formula	symmetry	system	functional	remark	result
Al8SbAs7	F-43m	W on Al's site, an ordered alloy, on the 16e site with 3 As + 1 Sb neighbours at a mean 2.49 Å	DFT-HSE06	-	ZPL energy for hole capture by the 0 charge state 1.17 eV; Franck–Condon relaxation energy on hole trapping by the 0 charge state 0.20 eV; mean phonon energy ħω for hole capture at q = 0 28 meV; Huang–Rhys factor (lower bound) for hole capture in the 0 charge state 7.1; classical hole capture barrier (q = 0) 1.16 eV; emission maximum assuming radiative hole capture by a center of charge 0 0.97 eV
monoclinic ordered Ga0.125Al0.875N	Cm, No. 8	substitutional Br on the N site, ordered alloy, 4b site with 3 Al and 1 Ga nearest neighbors at an average distance of 1.90 Å	DFT-HSE06	-	ZPL energy for hole capture by the +1 charge state 4.27 eV; Franck–Condon relaxation energy on hole trapping by the +1 charge state 1.17 eV; mean phonon energy ħω for hole capture at q = +1 73 meV; Huang–Rhys factor (lower bound) for hole capture in the +1 charge state 15.9; classical hole capture barrier (q = +1) 2.06 eV; emission maximum assuming radiative hole capture by a center of charge +1 3.10 eV
orthorhombic ordered Mg0.5Zn0.5O	Pmc21, No. 26	substitutional C on the O site, ordered alloy, lattice site 2a, coordination shell Mg ×2, Zn ×2 at avg. 1.98 Å	r2SCAN with HSE06 band edges	-	zero-phonon line for electron capture in charge state +1 2.01 eV; lattice reorganization energy λ (e⁻ capture, initial q = +1) 0.77 eV; average phonon energy ⟨ħω⟩ for electron trapping at a defect of charge +1 55 meV; lower limit of the Huang-Rhys parameter for electron capture at q = +1 14.0; classical barrier for electron capture by multiphonon emission at a center of charge +1 0.50 eV; spectral width of the emission at room temperature (e⁻ capture, initial q = +1) 0.55 eV
CdI2-type HfS2	-	substitutional C on the Hf site	r2SCAN+rVV10 with HSE06 band edges	-	ZPL energy for hole capture by the -2 charge state 1.51 eV; Franck–Condon relaxation energy on hole trapping by the -2 charge state 0.80 eV; mean phonon energy ħω for hole capture at q = -2 33 meV; Huang–Rhys factor (lower bound) for hole capture in the -2 charge state 24.5; classical hole capture barrier (q = -2) 0.16 eV; FWHM at room temperature of the luminescence from hole capture by a centre of charge -2 0.51 eV
ferroelectric LiNbO3	R3c, No. 161	substitutional Pd on the Nb site	DFT-HSE06	a charge may not be stable	ZPL energy for hole capture by the -2 charge state 2.95 eV; Franck–Condon relaxation energy on hole trapping by the -2 charge state 1.15 eV; mean phonon energy ħω for hole capture at q = -2 78 meV; Huang–Rhys factor (lower bound) for hole capture in the -2 charge state 14.7; classical hole capture barrier (q = -2) 0.71 eV; emission maximum assuming radiative hole capture by a center of charge -2 1.80 eV
CuAu-ordered GaAlAs2	P-4m2	interstitial Fe, an ordered alloy	DFT-HSE06	a lower state may be missing; a charge may not be stable; this method missed its lab check on levels	zero-phonon line for electron capture in charge state +2 1.61 eV; lattice reorganization energy λ (e⁻ capture, initial q = +2) 0.34 eV; Eem (radiative e⁻ capture, initial charge +2) 1.27 eV; spectral width of the emission at room temperature (e⁻ capture, initial q = +2) 0.32 eV
B-Ta2O5	C2/c	Pd on Ta's site	r2SCAN with HSE06 band edges	-	ZPL energy for hole capture by the -2 charge state 2.71 eV; Franck–Condon relaxation energy on hole trapping by the -2 charge state 0.94 eV; mean phonon energy ħω for hole capture at q = -2 73 meV; Huang–Rhys factor (lower bound) for hole capture in the -2 charge state 12.8; classical hole capture barrier (q = -2) 0.84 eV; FWHM at room temperature of the luminescence from hole capture by a centre of charge -2 0.65 eV
cubic ordered In0.25Al0.75As	P-43m, No. 215	substitutional Li on the Al site, ordered alloy	DD-RSH-CAM	may be too deep; not converged with the cell's size	zero-phonon line for electron capture in charge state -1 1.57 eV; lattice reorganization energy λ (e⁻ capture, initial q = -1) 0.30 eV; average phonon energy ⟨ħω⟩ for electron trapping at a defect of charge -1 30 meV; lower limit of the Huang-Rhys parameter for electron capture at q = -1 10.0; classical barrier for electron capture by multiphonon emission at a center of charge -1 1.33 eV; Eem (radiative e⁻ capture, initial charge -1) 1.27 eV
MgAl2O4 spinel	Fd-3m	Ni on Al's site	r2SCAN with HSE06 band edges	this method missed its lab check on levels	zero-phonon line for electron capture in charge state 0 4.09 eV; lattice reorganization energy λ (e⁻ capture, initial q = 0) 1.34 eV; average phonon energy ⟨ħω⟩ for electron trapping at a defect of charge 0 79 meV; lower limit of the Huang-Rhys parameter for electron capture at q = 0 16.9; classical barrier for electron capture by multiphonon emission at a center of charge 0 1.41 eV; spectral width of the emission at room temperature (e⁻ capture, initial q = 0) 0.80 eV
cubic ordered Ga0.875Al0.125As	F-43m, No. 216	substitutional P on the Al site, ordered alloy	DD-RSH-CAM	-	zero-phonon line for electron capture in charge state +2 0.97 eV; lattice reorganization energy λ (e⁻ capture, initial q = +2) 0.18 eV; average phonon energy ⟨ħω⟩ for electron trapping at a defect of charge +2 23 meV; lower limit of the Huang-Rhys parameter for electron capture at q = +2 7.9; classical barrier for electron capture by multiphonon emission at a center of charge +2 0.88 eV; Eem (radiative e⁻ capture, initial charge +2) 0.79 eV
ferroelectric LiTaO3	R3c, No. 161	substitutional Ag on the Li site	r2SCAN with HSE06 band edges	a charge may not be stable	zero-phonon line for electron capture in charge state +1 3.58 eV; lattice reorganization energy λ (e⁻ capture, initial q = +1) 1.28 eV; average phonon energy ⟨ħω⟩ for electron trapping at a defect of charge +1 53 meV; lower limit of the Huang-Rhys parameter for electron capture at q = +1 24.2; classical barrier for electron capture by multiphonon emission at a center of charge +1 1.03 eV; spectral width of the emission at room temperature (e⁻ capture, initial q = +1) 0.70 eV
B-Nb2O5	C2/c, No. 15	substitutional La on the Nb site	DFT-HSE06	a charge may not be stable	zero-phonon line for electron capture in charge state +1 2.63 eV; lattice reorganization energy λ (e⁻ capture, initial q = +1) 1.36 eV; average phonon energy ⟨ħω⟩ for electron trapping at a defect of charge +1 85 meV; lower limit of the Huang-Rhys parameter for electron capture at q = +1 16.0; classical barrier for electron capture by multiphonon emission at a center of charge +1 0.29 eV; Eem (radiative e⁻ capture, initial charge +1) 1.27 eV
orthorhombic Si2CN4	Aea2, No. 41	Co interstitial	r2SCAN with HSE06 band edges	a lower state may be missing	ZPL energy for hole capture by the 0 charge state 3.09 eV; Franck–Condon relaxation energy on hole trapping by the 0 charge state 2.05 eV; FWHM at room temperature of the luminescence from hole capture by a centre of charge 0 0.91 eV
Al4Sb3As	P-43m	I on Sb's site, an ordered alloy	DFT-HSE06	a charge may not be stable	ZPL energy for hole capture by the +1 charge state 1.17 eV; Franck–Condon relaxation energy on hole trapping by the +1 charge state 0.57 eV; mean phonon energy ħω for hole capture at q = +1 19 meV; Huang–Rhys factor (lower bound) for hole capture in the +1 charge state 29.5; classical hole capture barrier (q = +1) 0.16 eV; emission maximum assuming radiative hole capture by a center of charge +1 0.60 eV